First-principles data

When a pair of neutral Cl and La atoms in vacuum (lowest electronic state found, classical scattering by the repulsive part of the potential, Cl striking La at rest, by laboratory energy) is calculated with scalar-relativistic r²SCAN (remark: not checked against measurements), the nuclear contribution to the stopping cross section at 126 eV is 192 eV Å², the nuclear contribution to the stopping cross section at 377 eV is 345 eV Å², the nuclear contribution to the stopping cross section at 1255 eV is 566 eV Å² and the nuclear contribution to the stopping cross section at 3766 eV is 829 eV Å².

When a pair of neutral Na and Kr atoms in vacuum (lowest electronic state found, classical scattering by the repulsive part of the potential, Na striking Kr at rest, by laboratory energy) is calculated with scalar-relativistic r²SCAN (remark: not checked against measurements), the nuclear contribution to the stopping cross section at 127 eV is 144 eV Å², the nuclear contribution to the stopping cross section at 382 eV is 238 eV Å², the nuclear contribution to the stopping cross section at 1274 eV is 390 eV Å² and the nuclear contribution to the stopping cross section at 3823 eV is 527 eV Å².

We ran scalar-relativistic r²SCAN on an isolated pair of neutral Co and Rh atoms (lowest electronic state found, classical scattering by the repulsive part of the potential, Co striking Rh at rest, by laboratory energy) (remark: not checked against measurements) and found that its nuclear contribution to the stopping cross section at 157 eV is 271 eV Å², its nuclear contribution to the stopping cross section at 472 eV is 526 eV Å², its nuclear contribution to the stopping cross section at 1573 eV is 1000 eV Å² and its nuclear contribution to the stopping cross section at 4718 eV is 1640 eV Å².

When a pair of neutral P and Hf atoms in vacuum (lowest electronic state found, classical scattering by the repulsive part of the potential, P striking Hf at rest, by laboratory energy) is calculated with scalar-relativistic r²SCAN (remark: not checked against measurements), the nuclear contribution to the stopping cross section at 117 eV is 117 eV Å², the nuclear contribution to the stopping cross section at 352 eV is 217 eV Å², the nuclear contribution to the stopping cross section at 1174 eV is 376 eV Å² and the nuclear contribution to the stopping cross section at 3521 eV is 577 eV Å².

We ran scalar-relativistic r²SCAN on a pair of neutral Rb and Bi atoms in vacuum (lowest electronic state found, classical scattering by the repulsive part of the potential, Rb striking Bi at rest, by laboratory energy) (remark: not checked against measurements) and found that its nuclear contribution to the stopping cross section at 141 eV is 342 eV Å², its nuclear contribution to the stopping cross section at 423 eV is 637 eV Å², its nuclear contribution to the stopping cross section at 1409 eV is 1190 eV Å² and its nuclear contribution to the stopping cross section at 4227 eV is 1940 eV Å².

When a pair of neutral Sb and Te atoms in vacuum (lowest electronic state found, classical scattering by the repulsive part of the potential, Te striking Sb at rest, by laboratory energy) is calculated with scalar-relativistic r²SCAN (remark: not checked against measurements), the nuclear contribution to the stopping cross section at 205 eV is 595 eV Å², the nuclear contribution to the stopping cross section at 614 eV is 1150 eV Å², the nuclear contribution to the stopping cross section at 2048 eV is 2170 eV Å² and the nuclear contribution to the stopping cross section at 6144 eV is 3480 eV Å².

We ran scalar-relativistic r²SCAN on a pair of neutral Sc and Ag atoms in vacuum (lowest electronic state found, classical scattering by the repulsive part of the potential, Ag striking Sc at rest, by laboratory energy) (remark: not checked against measurements) and found that its nuclear contribution to the stopping cross section at 340 eV is 569 eV Å², its nuclear contribution to the stopping cross section at 1020 eV is 1050 eV Å², its nuclear contribution to the stopping cross section at 3399 eV is 1930 eV Å² and its nuclear contribution to the stopping cross section at 10198 eV is 2950 eV Å².

We ran scalar-relativistic r²SCAN on a pair of neutral Ge and La atoms in vacuum (lowest electronic state found, classical scattering by the repulsive part of the potential, Ge striking La at rest, by laboratory energy) (remark: not checked against measurements) and found that its nuclear contribution to the stopping cross section at 152 eV is 346 eV Å², its nuclear contribution to the stopping cross section at 457 eV is 639 eV Å², its nuclear contribution to the stopping cross section at 1523 eV is 1170 eV Å² and its nuclear contribution to the stopping cross section at 4569 eV is 1860 eV Å².

When a pair of neutral Mg and Hf atoms in vacuum (lowest electronic state found, classical scattering by the repulsive part of the potential, Mg striking Hf at rest, by laboratory energy) is calculated with scalar-relativistic r²SCAN (remark: not checked against measurements), the nuclear contribution to the stopping cross section at 114 eV is 91.4 eV Å², the nuclear contribution to the stopping cross section at 341 eV is 159 eV Å², the nuclear contribution to the stopping cross section at 1136 eV is 270 eV Å² and the nuclear contribution to the stopping cross section at 3409 eV is 407 eV Å².

We ran scalar-relativistic r²SCAN on a pair of neutral F and Au atoms in vacuum (lowest electronic state found, classical scattering by the repulsive part of the potential, F striking Au at rest, by laboratory energy) (remark: not checked against measurements) and found that its nuclear contribution to the stopping cross section at 110 eV is 56.3 eV Å², its nuclear contribution to the stopping cross section at 329 eV is 105 eV Å², its nuclear contribution to the stopping cross section at 1096 eV is 182 eV Å² and its nuclear contribution to the stopping cross section at 3289 eV is 270 eV Å².

We ran scalar-relativistic r²SCAN on a pair of neutral H and Li atoms in vacuum (lowest electronic state found, classical scattering by the repulsive part of the potential, Li striking H at rest, by laboratory energy) (remark: not checked against measurements) and found that its nuclear contribution to the stopping cross section at 788 eV is 37.4 eV Å² and its nuclear contribution to the stopping cross section at 2365 eV is 29.8 eV Å².

We ran scalar-relativistic r²SCAN on an isolated pair of neutral Pd and I atoms (lowest electronic state found, classical scattering by the repulsive part of the potential, I striking Pd at rest, by laboratory energy) (remark: not checked against measurements) and found that its nuclear contribution to the stopping cross section at 219 eV is 580 eV Å², its nuclear contribution to the stopping cross section at 658 eV is 1150 eV Å², its nuclear contribution to the stopping cross section at 2192 eV is 2180 eV Å² and its nuclear contribution to the stopping cross section at 6577 eV is 3550 eV Å².

When a pair of neutral Se and Y atoms in vacuum (lowest electronic state found, classical scattering by the repulsive part of the potential, Y striking Se at rest, by laboratory energy) is calculated with scalar-relativistic r²SCAN (remark: not checked against measurements), the nuclear contribution to the stopping cross section at 213 eV is 498 eV Å², the nuclear contribution to the stopping cross section at 638 eV is 907 eV Å², the nuclear contribution to the stopping cross section at 2126 eV is 1580 eV Å² and the nuclear contribution to the stopping cross section at 6377 eV is 2520 eV Å².

We ran scalar-relativistic r²SCAN on a pair of neutral Na and Te atoms in vacuum (lowest electronic state found, classical scattering by the repulsive part of the potential, Te striking Na at rest, by laboratory energy) (remark: not checked against measurements; the basis may hold a barely bound electron too tightly) and found that its nuclear contribution to the stopping cross section at 19651 eV is 2620 eV Å².

We ran scalar-relativistic r²SCAN on a pair of neutral Ca and Y atoms in vacuum (lowest electronic state found, classical scattering by the repulsive part of the potential, Y striking Ca at rest, by laboratory energy) (remark: not checked against measurements) and found that its nuclear contribution to the stopping cross section at 322 eV is 593 eV Å², its nuclear contribution to the stopping cross section at 965 eV is 1050 eV Å², its nuclear contribution to the stopping cross section at 3218 eV is 1760 eV Å² and its nuclear contribution to the stopping cross section at 9655 eV is 2530 eV Å².

We ran scalar-relativistic r²SCAN on a pair of neutral Sc and Zr atoms in vacuum (lowest electronic state found, classical scattering by the repulsive part of the potential, Sc striking Zr at rest, by laboratory energy) (remark: not checked against measurements) and found that its nuclear contribution to the stopping cross section at 149 eV is 265 eV Å², its nuclear contribution to the stopping cross section at 448 eV is 490 eV Å², its nuclear contribution to the stopping cross section at 1493 eV is 859 eV Å² and its nuclear contribution to the stopping cross section at 4478 eV is 1250 eV Å².